Simulation summary

| compound | symmetry | case | functional | remark | result |
|---|---|---|---|---|---|
| zirconium boride | P6/mmm | interstitial Rh (Rh_{i}) diffusion | optB86b-vdW on r2SCAN geometries | not checked against measurements | migration barrier within the (001) plane 2.84 eV; migration barrier in all three dimensions 3.15 eV; relative energy of the true interstitial configuration, referenced to the most stable configuration with the atom on a host site 2.37 eV; direct interstitial hopping barrier (no intermediate substitutional configuration) 0.47 eV |
| zero-bias MIM junction of FE Hf0.5Zr0.5O2(001) (Pca2_1) with W(110) on both sides | - | 8 cation planes thick, ordered alloy, bcc W strained to fit the film, abrupt single-domain model, polarization counted from cubic fluorite, with 1/2 O removed and 1/2 F added for each outermost cation at its top interface, polarized toward the top interface | RPBE on r2SCAN+rVV10 geometries | not checked against measurements | through-thickness electric field in the film (positive along P, negative against it) 1.9 MV/cm |
| outward diffusion of F at the stepped Mo(321) surface | - | the most weakly bound atom of an adsorbed layer of 10.8 F atoms/nm² (6 per cell), with the others left on the surface, from its most stable site 2.15 to 4.3 Å deep to that up to 2.15 Å deep | r2SCAN+rVV10 on rescaled rev-vdW-DF2 geometries | not checked against measurements | overall barrier height excluding zero-point energy 0.37 eV |
| indium(III) phosphide | F-43m | Bi on P's site at the In core of the 90° Shockley partial, Burgers vector 1/6⟨112⟩, line along ⟨110⟩, glide plane (111), core structure: glide set, with the double-period reconstruction, one defect per 16.7 Å of line | HSE06 on r2SCAN geometries | not checked against measurements; includes the potential of a charged line, which depends on the cell | (+2/0) transition level above the bulk valence band maximum for the defect at the dislocation core 0.99 eV |
| amorphous In-Ga-Zn-O (In:Ga:Zn = 2:3:1) | - | O atom (bonded to 2 In and 1 Ga; 3.24 Å from the defect) at an O vacancy holding one H (charge -1; as H on metal; the missing O was bonded to 2 In and 2 Ga; nearest metals In at 1.6 Å, In at 2.1 Å, Ga at 2.2 Å, Ga at 2.3 Å and Zn at 3.4 Å) | r2SCAN | not checked against measurements; a learned potential made the glass; metals trap two of the electrons, and in HSE06 such forms are almost never as stable as charge +1; without the cell's charged background, about 0.2 eV higher per unit of positive charge; with the core hole its sign may differ | O 1s BE shift (initial state only) vs. mean O BE of the defect-free film -0.01 eV; initial-state oxygen 1s core-electron binding energy minus that of the same atom without the defect -0.03 eV |
| argutite (germanium oxide) | - | N_{O}-N_{O} complex, charge -1, C1 symmetry | r2SCAN | - | avg. N–Ge separation (3 Ge neighbours, N of the defect nearer to its closest Ge) 1.846 angstrom; avg. N–Ge separation (3 Ge neighbours, N of the defect more distant from its closest Ge) 1.885 angstrom; net μ_spin 1 μB |
| zircon (ZrSiO4) | - | point defect Pb_{Zr} | r2SCAN with HSE06 band edges | - | most positive thermodynamically stable charge state 0.00 e; lowest stable charge state -2 e |
| AlH(CH3) on CH3CH(CH3)O-covered, Al-terminated Al3Ti(110) (CH3CH(CH3)O coverage 3.6 nm⁻²) | - | 1.4 nm² cell | rev-vdW-DF2 | the layer rearranges into a higher form than its reference, and a lower one may exist | shortest aluminum-aluminum bond from adsorbate to surface 2.66 angstrom; minimum adsorbate–surface Al–Ti distance 2.83 angstrom; minimum adsorbate–surface H–Al distance 1.74 angstrom; Al–C bond length in the adsorbate 1.99 angstrom; d_max(C-H) within the adsorbate 1.11 angstrom; Al–H bond length in the adsorbate 1.82 angstrom |
| vapor-phase conversion of SiH2(OCH3)2 and BH3 into SiH3OCH3 and BH2OCH3 by exchange of ligands | - | - | transition-state theory with Eckart tunneling on PW6B95-D3(BJ)//ωB97X-D3(BJ) | not checked against measurements; overstated, as the saddle lies below the reactants | base-10 logarithm of the limiting high-pressure rate constant k∞ in cm³ molecule⁻¹ s⁻¹ at 100 °C -11.3; base-10 logarithm of the limiting high-pressure rate constant k∞ in cm³ molecule⁻¹ s⁻¹ at 200 °C -11.9; base-10 logarithm of the limiting high-pressure rate constant k∞ in cm³ molecule⁻¹ s⁻¹ at 300 °C -12.2; base-10 logarithm of the limiting high-pressure rate constant k∞ in cm³ molecule⁻¹ s⁻¹ at 400 °C -12.4 |
| amorphous InGaZnO4 with 6.9 OH per nm² | - | loss peak (mostly the O-H stretch of hydrogen-bonded OH bonded to Ga and In) in the infrared difference spectrum (after less before, reacting groups only, field normal to the surface, 20 cm-1 line width) of the step O-H* + MoO2Cl2 → O-MoO2Cl* + HCl, 1.2 nm² cell | r2SCAN+rVV10 | not checked against measurements; one small patch, and a learned potential made the glass; the product may have lower forms | decrease in IR intensity per cell (single-line equivalent, matched by peak height) 9.2 km/mol |
| α-cristobalite SiO2(101) with 4.9 single silanols per nm² | - | reaction O-La(iPrCp)2* + O3 → O-La(iPrCp)(iPrCpO3)* (oxidant's insertion; following O-H* + La(iPrCp)3 → O-La(iPrCp)2* + iPrCpH; the grafted La is bonded to two O and two OH of the surface), 1.63 nm² cell | RPBE//r2SCAN+rVV10 | not checked against measurements; a barrierless path may exist; a higher saddle may lie on the way; one determinant describes ozone poorly; other bonds change too; the reference surface relaxed to a lower form | reverse activation barrier Ea(rev) 2.32 eV |
| β-phase Si3N4 (0001) surface functionalized with NH2 at 6.0 groups/nm² and NH at 6.0 groups/nm² | - | etch step (*N)2ZrF2 + HF(g) → (*N)ZrF3 + *NH (HF breaking the Zr-N back bond; once the site has reacted with 1 HF; Zr in place of the reacting Si atom; the site also has a dative bond to *NH; the site also has a dative bond to *NH2), 1.50 nm² cell | rev-vdW-DF2//r2SCAN+rVV10 | r2SCAN+rVV10 missed its lab check on barriers; a higher saddle may lie on the way; the saddle covers only a later part of the step; the saddle covers only part of the step; the saddle may be that of another motion | backward barrier 0.79 eV |
| H elimination from the amidinate complex Ir(Me-amd)(CO)2* to Ir(CH3NC(CH3)NCH2)(CO)2* + H* on the B-covered (23.0 per nm²) (111) face of iridium | - | 1.61 nm² cell, Me-amd: N,N'-dimethylacetamidinate | r2SCAN+rVV10//rev-vdW-DF2 | the same calculation in rev-vdW-DF2 missed its lab check on clean surfaces' barriers; the surface itself rearranges; the layer rearranges into a lower form than its reference; the search may have missed a lower arrangement of the layer; it binds differently on the clean surface | ΔΔE_TS (covered − clean, each vs. gas phase) 1.57 eV |
| N2 adsorbed on bare wurtzite ZnO(10-10) | - | coverage 0.75 per nm², intact | r2SCAN+rVV10 | - | adsorption energy, negative when adsorption is favourable -0.31 eV |
| rhombohedral BaTiO3 | R3m | Br on O's site | r2SCAN | this charge state isn't settled | dNN(Br–Ti) at q = 0 2.39 angstrom; bromine displacement from the lattice site in the 0 charge state 0.04 angstrom |
| wurtzite AlN with 8.33% Ga and 8.33% Lu on the cation sublattice | - | stress-free, one quasi-random Al40Ga4Lu4N48 cell, lowest unconstrained path found for polarization reversal in 48 formula units | r2SCAN | not checked against measurements | ferroelectric switching barrier 82.6 meV per formula unit |